Computed values

an O vacancy near the interface of HfO2 on In-terminated InP(001), 0.3 Å into the amorphous HfO2 from interface 1, the upper cation-terminated (001) face of InP against HfO2, at a site bonded to 1 Hf + 2 In by TASK (remark: one site in one model; a metastable level in HSE06; includes a wider rearrangement of the stack; the same calculation in HSE06 missed its lab check) → energy of the +1/0 transition level relative to the valence-band edge of InP 0.96 eV
interstitial H in the near-interface region of the Al2O3/In-terminated InP(001) system, 1.7 Å into the InP from interface 2, the lower cation-terminated (001) face of InP against Al2O3, bonded to 1 P at charge +1, bonded to 1 P at charge -1 by TASK (remark: one site in one model; a metastable level in HSE06; the same calculation in HSE06 missed its lab check) → energy of the +1/0 transition level relative to the valence-band edge of InP 1.38 eV